VF2 (vanadium fluoride) in P42/mnm, #136
functional: r2SCAN+U
mean net atomic charge of V from Bader analysis: 1.63 e
mean net atomic charge of F from Bader analysis: -0.82 e

Ba-Pd-Al compound BaPd2Al in R-3m, #166
functional: r2SCAN
mean net atomic charge of Ba from Bader analysis: 1.24 e
mean net atomic charge of Pd from Bader analysis: -1.33 e
mean net atomic charge of Al from Bader analysis: 1.42 e

K2N2Se in C2/c
functional: r2SCAN+rVV10
mean net atomic charge of K from Bader analysis: 0.81 e
mean net atomic charge of N from Bader analysis: -0.11 e
mean net atomic charge of Se from Bader analysis: -1.39 e

Ta-Co-Ir compound TaCoIr in P63/mmc, #194
functional: r2SCAN
mean net atomic charge of Ta from Bader analysis: 1.51 e
mean net atomic charge of Co from Bader analysis: -0.35 e
mean net atomic charge of Ir from Bader analysis: -1.16 e

La-Pt-Cu-Al compound LaPtCuAl5 in Imm2, #44
functional: r2SCAN
mean net atomic charge of La from Bader analysis: 1.48 e
mean net atomic charge of Pt from Bader analysis: -4.33 e
mean net atomic charge of Cu from Bader analysis: -2.68 e
mean net atomic charge of Al from Bader analysis: 1.11 e

YMg14Bi in Amm2
functional: r2SCAN
mean net atomic charge of Bi from Bader analysis: -2.34 e

Sr-Ca-Cu compound Sr3Ca2Cu in Immm, #71
functional: r2SCAN
mean net atomic charge of Sr from Bader analysis: 0.99 e
mean net atomic charge of Ca from Bader analysis: -0.48 e
mean net atomic charge of Cu from Bader analysis: -2.00 e

AgSn2SeS3 in R-3m, #166
functional: r2SCAN+rVV10
mean net atomic charge of Ag from Bader analysis: 0.45 e
mean net atomic charge of Sn from Bader analysis: 1.44 e
mean net atomic charge of Se from Bader analysis: -0.72 e
mean net atomic charge of S from Bader analysis: -0.87 e

Y2CSb in R-3m, #166
functional: r2SCAN
mean net atomic charge of Y from Bader analysis: 1.75 e
mean net atomic charge of C from Bader analysis: -2.31 e
mean net atomic charge of Sb from Bader analysis: -1.19 e

Ra2H2S in P-3m1
functional: r2SCAN+rVV10
mean net atomic charge of Ra from Bader analysis: 1.49 e
mean net atomic charge of H from Bader analysis: -0.75 e
mean net atomic charge of S from Bader analysis: -1.48 e

NbMoSi (niobium molybdenum silicide) in P-62m, #189
functional: r2SCAN
mean net atomic charge of Nb from Bader analysis: 1.04 e
mean net atomic charge of Mo from Bader analysis: -0.08 e
mean net atomic charge of Si from Bader analysis: -0.96 e

Nd2Ni12P7 (neodymium nickel phosphide) in P-6, #174
functional: r2SCAN
mean net atomic charge of Nd from Bader analysis: 1.55 e
mean net atomic charge of Ni from Bader analysis: 0.11 e
mean net atomic charge of P from Bader analysis: -0.63 e

Co-Pd-Pt compound CoPdPt2 in R-3m, #166
functional: r2SCAN
mean net atomic charge of Co from Bader analysis: 0.55 e
mean net atomic charge of Pd from Bader analysis: 0.04 e
mean net atomic charge of Pt from Bader analysis: -0.30 e

YW2Si2 (yttrium tungsten silicide) in I4/mmm, #139
functional: r2SCAN
mean net atomic charge of Y from Bader analysis: 1.67 e
mean net atomic charge of W from Bader analysis: 0.09 e
mean net atomic charge of Si from Bader analysis: -0.93 e

Hg2PdF8 in C2/m
functional: r2SCAN
mean net atomic charge of Hg from Bader analysis: 1.43 e
mean net atomic charge of Pd from Bader analysis: 1.90 e
mean net atomic charge of F from Bader analysis: -0.60 e

KLi4AlO4 (potassium lithium aluminum oxide) in P21/c, #14
functional: r2SCAN
mean net atomic charge of K from Bader analysis: 0.82 e
mean net atomic charge of Li from Bader analysis: 0.88 e
mean net atomic charge of Al from Bader analysis: 2.53 e
mean net atomic charge of O from Bader analysis: -1.72 e